According to ωB97X-D3(BJ), the product complex of the gas-phase protolysis PtF6 + HN(CH3)2 → Pt(N(CH3)2)F5 + HF (triplet) has a Pt–F distance (bond broken in the reaction) of 3.60 Å, a MBO(Pt–F) for the bond broken during the reaction of 0.03, a H–N distance (bond broken in the reaction) of 2.78 Å, a MBO(H–N) for the bond broken during the reaction of 0.00, a d(Pt–N) for the bond formed by the reaction of 2.00 Å and a Pt-N MBO (bond formed on reaction) of 0.68.

According to r2SCAN+rVV10, Sr+Si co-substituted rocksalt AlN (cation-site fractions: 8.33% Sr, 8.33% Si) (zero stress, one Al40Sr4Si4N48 special quasirandom structure (SQS)) has an average Bader charge of Al of 2.52 e, an average Bader charge of Si of 3.11 e, an average Bader charge of Sr of 1.39 e and an average Bader charge of N of -2.48 e.

At the RPBE//r2SCAN+rVV10 level, the ligand transfer F* + SiCl2(CH3)2 → Cl* + SiFCl(CH3)2, which hands Cl to a top Al atom (originally bonded to 5 F) on α-AlF3(11-20) (surface unit cell of 1.39 nm²) (remark: r2SCAN+rVV10 missed its lab check on barriers) shows an activation energy from the adsorbed state of 0.66 eV, an ETS − E_separated reactants of 0.71 eV and an Ea,rev (from the adsorbed products) of 0.53 eV.

According to HSE06 ΔSCF on r2SCAN+rVV10 geometries, a Si atom (in C2H6ClO3Si; bonded to O, C and Cl, and to O of the surface) of the adsorbed product of the step O-SiMe2Cl* + O3 → O-SiMeCl(OOOMe)* (earlier: SiMe2Cl2 binds at O-H and loses Cl as HCl) on (101) face of alpha-cristobalite SiO2 carrying 4.9 hydroxyls per square nanometre as single silanols (coverage 0.61 × 10¹⁴ cm⁻²) (remark: its lab check passed, but had no case like this; the product may have lower forms) has a Si 2p3/2 binding energy (referenced to the vacuum level of the adsorbate-free surface, calibrated to one measured line) of 108.29 eV and a Si 2p3/2 chemical shift referenced to the substrate's own Si 2p3/2 line of -0.41 eV.

According to DFT-PBEsol, diffusion of the pair of substitutional Sn and a vacancy on Si sites along the (110) twin boundary in MnP-type NiSi (remark: not checked against measurements) has an energy of the defect at the boundary minus that of the same defect in bulk NiSi of -1.13 eV.

According to hybrid DFT (HSE06), W on Hf's site next to interstitial O in HfZrO4 [Pc] (polar orthorhombic phase, Hf and Zr in alternate (001) planes, charge -2, spin 1, about C1 symmetry, nucleus: Hf with 7 O at 2.05 to 2.24 Å, 3.5 Å from the atom with the most spin) has a local spin population from Voronoi analysis of 0.005 electrons, a PAW-sphere s spin population of the atom of 0.001 electrons and an atomic d spin population ρd (PAW sphere) of 0.003 electrons.

At the DFT-PBEsol level, a single Zr adatom at a close-packed step of Cu(100) (remark: the adatom is metastable, as it's lower once it enters or rearranges the surface) shows an E(step foot) − E(terrace) of -0.903 eV.

According to r2SCAN with semicore states, an O atom (bonded to 2 In and 2 Zn at 1.94 to 2.21 Å) in amorphous In-Zn oxide (In:Zn = 1:1) (defect-free, quenched sample 6) (remark: such values missed their lab check; a learned potential made the glass) has a nuclear quadrupole coupling constant C_Q of ¹⁷O of -1.51 MHz.